LAK gives a neutral Ge vacancy (next to 4 Ge) in SnGe4C in P3m1 (24-atom cell) a DOS near EF (about ±0.4 eV) of 0.280 states/eV per atom.